Crystal  Space group  System  Method  Remark  Result
a-SiO2 with a surface OH coverage of 4.1 per nm²  -  reaction O-H* + RuO4 → O-RuO3(OH)* at a full inhibitor layer of methanesulfonic acid (bound by MeSO3H + OH* → CH3SO3* + H2O; 3.4 per nm²), less one molecule per cell,, 1.45 nm² slab cell, gas phase at 10 Pa  transition-state theory on r2SCAN+rVV10  not checked against measurements; one patch of a glass that a learned potential made; the slab has a lower form; with estimated vibrations  log10 of the prefactor of the reaction from the adsorbed state in s⁻¹ at 250 °C 11.2; log k (base 10, k in s⁻¹) for the surface reaction from the adsorbed state at 250 °C -1.5
amorphous HfO2 surface at a coverage of 6.7 OH per nm²  -  S atom (bonded to H and C, and to Hf of the surface) of intact adsorbed BuSH, θ = 0.84 nm⁻²  r2SCAN on r2SCAN+rVV10 geometries  one small patch, and a learned potential made the glass  S Bader charge (ground state) -0.09 e; Bader charge of S with the core hole (hole charge included) -0.09 e; Bader electron gain ΔN of the adsorbate in response to core ionization (overestimates the transferred charge) 0.17
α-aluminium oxide  #167  Mo_Al  HSE06 hybrid DFT  less sure for a partly filled d or f shell; the host's gap may be too narrow  trap level Et − Ev (2+/3+) 1.42 eV; trap depth Ec − Et (2+/3+) 6.69 eV; trap level Et − Ev (+/2+) 2.24 eV; trap depth Ec − Et (+/2+) 5.87 eV; trap level Et − Ev (0/+) 3.42 eV; trap depth Ec − Et (0/+) 4.69 eV
amorphous indium gallium zinc oxide with an atomic ratio of In:Ga:Zn = 1:3:2  -  O atom (bonded to 2 Ga and 2 Zn; 3.81 Å from the defect) at interstitial H (charge -1; as a hydroxyl; nearest metals Ga at 2.4 Å, Zn at 2.5 Å, In at 3.1 Å, Ga at 3.4 Å and Zn at 3.7 Å)  r2SCAN meta-GGA  not checked against measurements; a learned potential made the glass; it may ionize in a larger cell; metals trap two of the electrons, and in HSE06 such forms are almost never as stable as charge +1; without the cell's charged background, about 0.2 eV higher per unit of positive charge; with the core hole its sign may differ  O 1s binding energy shift without final-state effects, relative to the O average in the defect-free film -0.22 eV; initial-state ΔBE(O 1s) vs. the same atom without the defect 0.10 eV
amorphous indium gallium zinc oxide with an atomic ratio of In:Ga:Zn = 10:1:1  -  O atom (bonded to 2 In and 2 Zn at 1.90 to 2.32 Å), defect-free, melt-quenched sample 1  r2SCAN meta-GGA  such values missed their lab check; a learned potential made the glass  oxygen-17 quadrupolar coupling C_Q 1.97 MHz; quadrupolar asymmetry 0.32
transition structure for formation of HfHF3 and SiHCl2F via gas-phase ligand exchange of HfF4 with SiH2Cl2  -  spin multiplicity 1, reaction step 1/2  ωB97X-D3(BJ)  -  magnitude of ν_imag 92 cm^-1; Hf–Si bond length (additional bond between the reactants) 2.89 Å; MBO of the extra Hf–Si bond between the two reactants 0.18; Hf–Cl bond length (additional bond between the reactants) 2.73 Å; MBO of the extra Hf–Cl bond between the two reactants 0.32; Hirshfeld fragment charge (first reactant) -0.09 e
amorphous indium gallium zinc oxide with an atomic ratio of In:Ga:Zn = 1:4:1  -  O atom (bonded to 1 In and 2 Ga; 2.81 Å from the defect) at interstitial H (charge +1; as a hydroxyl; nearest metals Ga at 2.5 Å, In at 2.7 Å, Ga at 2.8 Å, In at 3.1 Å and Ga at 3.2 Å)  r2SCAN meta-GGA  not checked against measurements; a learned potential made the glass; without the cell's charged background, about 0.2 eV higher per unit of positive charge; with the core hole its sign may differ  O 1s binding energy shift without final-state effects, relative to the O average in the defect-free film 0.29 eV; initial-state ΔBE(O 1s) vs. the same atom without the defect 0.62 eV
interstitial C at the coincidence interface of B20 CoSi(001) with two sheets of graphene  -  1 solute per 0.77 nm², 4:15 surface-cell coincidence, twist 15°, graphene strain 0.8% and -3%  r2SCAN+rVV10  the same calculation in r2SCAN missed its lab check; an idealized interface, with no sites tried inside the graphene; may not be fully relaxed; the host has moments that may be an artifact; the interface was relaxed in a higher electronic state  ΔW_sep per solute atom (Rice-Wang), solute on the CoSi fracture surface, negative for embrittlement -0.09 eV; change in interfacial work of separation ΔW_sep per area, solute on the CoSi side after fracture -0.02 J/m²
InGaZnO4 (amorphous, low density, 4.75 g/cm³)  -  O atom (bonded to 2 In and 1 Zn at 1.83 to 2.20 Å), defect-free, melt-quenched sample 8  r2SCAN with semicore states  such values missed their lab check; a learned potential made the glass  oxygen-17 quadrupolar coupling C_Q 4.10 MHz
reaction MoCp2* + O* → Mo(cyclo[CCHCHCHCH])(Cp)* + OH* on Mo(321)  -  -  harmonic transition-state theory on r2SCAN+rVV10//rev-vdW-DF2  the same calculation in rev-vdW-DF2 missed its lab check on barriers; the barrier may be far too high, as the path may not begin at the reactant's lowest pose  common logarithm of the rate constant of the forward reaction in s⁻¹ per site, at 200 °C and unit coverages -3.6; common logarithm of the rate constant of the forward reaction in s⁻¹ per site, at 300 °C and unit coverages -0.8; common logarithm of the rate constant of the forward reaction in s⁻¹ per site, at 400 °C and unit coverages 1.2; log10 kb (s⁻¹ per site, unit coverages) at 300 °C 1.6
the reaction RhF* + H* → Rh* + HF* on Al/Rh-terminated RhAl(110)  -  -  harmonic transition-state theory on optB88-vdW//rev-vdW-DF2  the same calculation in rev-vdW-DF2 missed its lab check on barriers; the saddle is only one stage's, and another may be higher; DFT didn't follow the whole path  common logarithm of the rate constant of the forward reaction in s⁻¹ per site, at 200 °C and unit coverages 6.4; common logarithm of the rate constant of the forward reaction in s⁻¹ per site, at 300 °C and unit coverages 7.5; common logarithm of the rate constant of the forward reaction in s⁻¹ per site, at 400 °C and unit coverages 8.3; log10 kb (s⁻¹ per site, unit coverages) at 300 °C 11.3
a 3-atom In cluster on Si(111), with one H on each top Si atom  -  -  r2SCAN+rVV10  this method missed its lab check; reactions weren't searched for, so a lower one may exist  relative energy of the surface-bond-cleaving geometry versus the lowest-lying intact geometry -0.85 eV
the coincidence interface of Ir(111) with TiN(001)  -  matched at 16:11 surface cells, rotated by 4.3°, TiN strained by 3.6% and 0.3%  r2SCAN meta-GGA  not checked against measurements; an idealized interface; the partner is strained, as a thick film wouldn't be; a lower structure may exist  work of cleaving inside the Ir, leaving its interfacial layer attached 4.03 J/m²
fluorinated β-Ga2O3(010), with 2.9 terminal F and 8.7 bridging F per nm²  -  surface O atom (bonded to 4 Ga; 2.9 Å below the surface's top heavy atom; one of 4 alike)  HSE06 ΔSCF on r2SCAN+rVV10 geometries  its lab check passed, but had no case like this; the surface is metastable, as it has a lower form  EB(O 1s) (E_vac = 0, calibrated to one experimental line) 538.19 eV; O 1s relative binding energy (substrate line set to zero) 0.28 eV
the aqueous reaction HF + H6O9Si3 (SMILES O[Si]1(O)O[Si](O)(O)O[Si](O)(O)O1) → Si(OH)3(OSi(OH)2(OSiF(OH)2))  -  undissociated molecules at 1 mol/L in pure water, no explicit solvent  ωB97M-V/SMD//B3LYP-D4  checked against only a few measurements; the continuum hydrates HF too weakly  reaction free energy at 25 °C -16.0 kJ/mol; ΔE_elec of reaction -52.6 kJ/mol
Ni2Si (dinickel silicide)  #62  orientation-averaged, single crystal, diffuse surface scattering (p = 0)  PBEsol + a Boltzmann size-effect model  not checked against measurements; its bulk resistivity comes from a calculation that missed its lab check  square-wire resistivity at 295 K and 5 nm linewidth 40.7 micro-ohm cm; square-wire resistivity at 295 K and 10 nm linewidth 28.9 micro-ohm cm; square-wire resistivity at 295 K and 20 nm linewidth 22.9 micro-ohm cm; square-wire resistivity at 295 K and 50 nm linewidth 19.5 micro-ohm cm
one Ni atom on a free-standing 1H-WS2 monolayer with an S tetravacancy, two adjacent sites vacant in both the top and bottom faces  -  adsorption configuration, supercell of 77 atoms excluding the adatom  HSE06+rVV10 on r2SCAN+rVV10 geometries  -  energy of the highest occupied state referenced to the atom-side vacuum level -5.98 eV; lowest unoccupied level relative to vacuum on the atom side -4.65 eV
Si dangling bond (Si_3≡Si•) with added Cl near the HfO2/Si(001) interface  -  depth 0.7 Å in the Si, lower (001) face against HfO2, interface 2  HISS  one site in one model; the site was built around H, so may be tight; a lower structure may be missing; the passivant also bonds to other atoms; not checked against measurements  passivation energy E_pass vs. molecular Cl2 (EF = Ev + Eg/2 of Si, exothermic if negative) -2.63 eV; ΔE_pass (from HCl, 1/2 H2 released, EF at Si midgap, negative if exothermic) -1.61 eV
bond-breaking step that turns adsorbed Ti(NH3)I4 into adsorbed Ti(NH2)I4 plus hydrogen adatom on N/Ti-terminated TiN(100)  -  -  harmonic transition-state theory on rev-vdW-DF2  this method missed its lab check on barriers  log10 of the forward rate constant in s⁻¹ at 200 °C -3.0; log10 of the forward rate constant in s⁻¹ at 300 °C -0.4; log10 of the forward rate constant in s⁻¹ at 400 °C 1.5; log10 kb (s⁻¹ per site, unit coverages) at 300 °C 5.6
intact Zn–O bond near the amorphous HfO2/amorphous InGa3Zn2O8 interface  -  0.2 Å into the amorphous InGa3Zn2O8 from interface 2, total charge 0, reaction: Zn-O + H2 → Zn-H + H-O  HISS  one path at one site in one model; not checked against measurements  initial-state energy relative to the isolated neutral site and gas-phase H2 1.39 eV; ETS − E(site⁰) − E(H2, gas) 1.57 eV; EFS relative to neutral site + H2(g) 0.69 eV
AlN(10-10) with NH2 on every surface Al and H on every surface N, one per atom  -  reaction N-H* + HfCl4 → N-HfCl3* + HCl (first ligand exchange), A = 0.93 nm² per surface cell  transition-state theory on HSE06-D3(BJ)//r2SCAN+rVV10  r2SCAN+rVV10 missed its lab check on barriers; other bonds change too; the products lie above the transition state  log10 of the rate constant in s⁻¹ from the adsorbed state at 100 °C 2.4; log10 of the rate constant in s⁻¹ from the adsorbed state at 200 °C 4.5; log10 of the rate constant in s⁻¹ from the adsorbed state at 300 °C 5.9; log10 of the rate constant in s⁻¹ from the adsorbed state at 400 °C 6.8
Cu(111) (clean surface)  -  reaction [C2H3O2]* + AlMe2(OiPr) → Me* + [C2H3O2]AlMe(OiPr)* (AlMe2(OiPr) = isopropoxodimethylaluminium) at a full inhibitor layer of acetic acid (bound by AcOH → C2H3O2* + ½ H2; 6.7 per nm²), less one molecule per cell,, A = 1.48 nm² per cell  rev-vdW-DF2//r2SCAN+rVV10  not checked against measurements  apparent barrier (transition state vs. separated reactants) -0.40 eV; activation energy Ea referenced to the adsorbed state 0.57 eV; ΔE, separated reactants → adsorbed products -1.89 eV
bare Ru(0001)  -  reacted tricarbonyl(1,3-cyclohexadiene)ruthenium (split into C8H8O2Ru (on Ru) and CO (on Ru)), coverage 0.99 per nm²  r2SCAN on r2SCAN+rVV10 geometries  other products may be lower  electron work function (EWF) with adsorbate 4.48 eV
amorphous indium-zinc oxide (2:1 In:Zn)  -  O atom (bonded to 2 In and 1 Zn; 3.29 Å from the defect) at interstitial H (charge -1; as H on metal; nearest metals In at 1.9 Å, In at 2.1 Å, In at 3.6 Å, In at 3.7 Å and In at 3.8 Å)  r2SCAN meta-GGA  such values missed their lab check; a learned potential made the glass; usually not the lowest form at this charge  oxygen-17 quadrupolar coupling C_Q 5.36 MHz; quadrupolar asymmetry 0.27
clean MgO(100)  -  C atom (bonded to 3 H and N; one of 2 alike) of intact adsorbed SiMe3(NMe2), θ = 0.71 nm⁻²  r2SCAN ΔSCF on r2SCAN+rVV10 geometries  not checked against measurements  shift in carbon 1s binding energy from its value for C bonded to 3 H and one N in N,N-dimethyltrimethylsilylamine vapour -0.56 eV; ΔBE_initial(C 1s) vs. C bonded to 3 H and N in SiMe3(NMe2)(g) 0.52 eV; ΔBE_FS(C 1s) (final-state term, vs C bonded to 3 H and N in gas-phase Me3SiNMe2) -1.08 eV
H-transfer step from adsorbed BHCl2 to the W(110) surface, BHCl2* → BCl2* + H*  -  -  RPBE//rev-vdW-DF2  -  Ea from the adsorbed reactant 0.51 eV; apparent activation energy relative to the gas-phase reactant -0.98 eV
gas-phase reaction Ga(tBu)3 + NH3 → Ga(tBu)2(NH2) + isobutane  -  -  transition-state theory on CCSD(T)//PBE0-D3(BJ)  not checked against measurements; the barrier from the reactants' complex may be much higher  log10 of the pseudo-first-order rate constant in s⁻¹ at 100 Pa of co-reactant and 200 °C -5.2; log10 of the pseudo-first-order rate constant in s⁻¹ at 100 Pa of co-reactant and 300 °C -3.9; log10 of the pseudo-first-order rate constant in s⁻¹ at 100 Pa of co-reactant and 400 °C -2.9
amorphous In-Ga-Zn oxide (In:Ga:Zn = 4:1:1)  -  Ga atom (bonded to 6 O at 1.88 to 2.30 Å), defect-free, quenched sample 4  r2SCAN meta-GGA  such values missed their lab check; a learned potential made the glass  ⁷¹Ga C_Q -22.1 MHz; quadrupolar asymmetry 0.34
amorphous indium gallium zinc oxide with an atomic ratio of In:Ga:Zn = 5:1:6  -  O atom (neighbours Zn at 1.92 Å (which has 4 O), In at 2.05 Å (6 O), Zn at 2.11 Å (4 O), In at 2.22 Å (6 O); 2.54 Å from the defect) at interstitial H (charge 0; as H on metal; nearest metals Zn at 1.7 Å, In at 2.3 Å, In at 2.5 Å, In at 3.1 Å and Zn at 3.2 Å)  r2SCAN meta-GGA  a learned potential made the glass; the structure isn't a minimum in HSE06; this form is never the stable one in HSE06  Ns↑ − Ns↓ in the atom's PAW sphere 0.003 electrons; p-projected spin density integrated over the atomic PAW sphere 0.086 electrons
freestanding (010)-oriented ZrO2 thin film 2 cation layers thick, cut from the ferroelectric orthorhombic Pca2_1 phase  -  bare slab, polar direction along c  r2SCAN+rVV10  not checked against measurements; the film left that phase as it relaxed, and what it became depends on the search  mean interplanar spacing of cation planes 1 and 2 over both film surfaces, indexed from each surface inwards 2.767 Å
the reaction SiClF3* → SiF3* + Cl* on Si-terminated tetragonal WSi2(112)  -  -  harmonic transition-state theory on rev-vdW-DF2  this method missed its lab check on barriers  log10 of the forward rate constant in s⁻¹ at 200 °C 6.8; log10 of the forward rate constant in s⁻¹ at 300 °C 7.7; log10 of the forward rate constant in s⁻¹ at 400 °C 8.3; log10 kb (s⁻¹ per site, unit coverages) at 300 °C -3.3; log10 of the reactive sticking coefficient at 300 °C -5.9
non-crystalline SiBCN with 8 atom % H (represented by Si28B24N54C8H10)  -  reaction B-N + HF → B-F + H-N of one molecule with one B-N bond, averaged over 3 representative bonds  rev-vdW-DF2 on r2SCAN+rVV10 geometries  the same calculation in r2SCAN+rVV10 missed its lab check on reaction energies; the glass is a bond-switching model; this glass's gap and easiest reactions may be those of defects; many such bonds gave no path; at some sites the attacked bond doesn't fully break  energy change on reaction, starting from the free gas and the gas-free glass (negative when favoured) -0.58 eV